DFT results

NiAl(110) (Al/Ni termination) with an N,N'-dimethylacetamidinate adlayer, 1.64 nm² cell, Me-amd: N,N'-dimethylacetamidinate by r²SCAN+rVV10//rev-vdW-DF2 (remark: not checked against measurements; the surface itself rearranges; at best metastable in rev-vdW-DF2; a forced packing, past saturation) → mean formation energy per adsorbate (4.9 per nm², against CH4(g), NH3(g) and H2(g)) 5.39 eV
amorphous SiO2 with 4.1 OH per 100 Å² of surface, reaction C4H10O3P* + H* → BuPO3H2 at a full inhibitor layer of butylphosphonic acid (bound by BuPO3H2 + OH* → PC4H10O3* + H2O; 3.4 per nm²), 1.45 nm² periodic slab model by rev-vdW-DF2//r²SCAN+rVV10 (remark: r2SCAN+rVV10 missed its lab check on layers' densities and losses; one patch of a glass that a learned potential made; the slab has a lower form) → activation barrier 2.06 eV
the gas-phase reaction PdCl2(cod) → PdCl2 + cod, cod: 1,5-cyclooctadiene by a collision-limit estimate on ωB97M-V//PBE0-D3(BJ) (remark: not checked against measurements; unsure, as CCSD(T) disagrees; spin-orbit coupling is treated only roughly) → log10 of an upper bound on the high-pressure rate constant in s⁻¹ (200 °C) -9.2, log10 of an upper bound on the high-pressure rate constant in s⁻¹ (300 °C) -4.2, log10 of an upper bound on the high-pressure rate constant in s⁻¹ (400 °C) -0.7
reaction Co(iPr-amd)* + H* → Co* + HiPr-amd* on Co/Si-terminated CoSi(100), HiPr-amd: N,N'-diisopropylacetamidine, iPr-amd: N,N'-diisopropylacetamidinate by rev-vdW-DF2 (remark: this method missed its lab check; only an estimate, as no saddle converged) → activation barrier from the separately adsorbed reactants 1.93 eV
the gas-phase reaction Pt(CO)3(NH3) → Pt(CO)2(NH3) + CO by a collision-limit estimate on PBE0-D3(BJ) (remark: not checked against measurements) → log10 of an upper bound on the high-pressure rate constant in s⁻¹ (200 °C) 9.9, log10 of an upper bound on the high-pressure rate constant in s⁻¹ (300 °C) 11.3, log10 of an upper bound on the high-pressure rate constant in s⁻¹ (400 °C) 12.3
aqueous cleavage of the Ge-N bond of Ge(OH)3-NHGeH3 (a cluster model of germanium oxynitride) by HF with H3O⁺, with 3 extra water molecules treated explicitly, 1 mol L⁻¹ preassembled etchant, via an associative pathway by ωB97M-V/SMD//B3LYP-D4 (remark: this method missed its lab check) → Gibbs energy barrier at 25 °C (largest rise from the reactants or any minimum reached first) 56.3 kJ/mol, log10 of the Eyring rate per bond in s⁻¹ (25 °C, 1 mol/L of preassociated etchant) 2.9
the reaction WI4* → WI3* + I* on Si-terminated tetragonal WSi2(112) by harmonic transition-state theory on r²SCAN+rVV10//rev-vdW-DF2 (remark: the same calculation in rev-vdW-DF2 missed its lab check on barriers; the surface itself rearranges) → log10 of the forward rate constant in s⁻¹ (200 °C) 11.6, log10 of the forward rate constant in s⁻¹ (300 °C) 11.7, log10 of the forward rate constant in s⁻¹ (400 °C) 11.8, log10 of the backward rate constant in s⁻¹ (300 °C, per site at unit coverages) -5.9
monoclinic ordered In0.125Al0.875N [Cm, monoclinic], interstitial cobalt (Co_i), atomically ordered alloy by r²SCAN with HSE06 band edges (remark: a lower state may be missing; such peaks were too low in GaN) → emission peak if radiative (electron capture at charge +2) 2.10 eV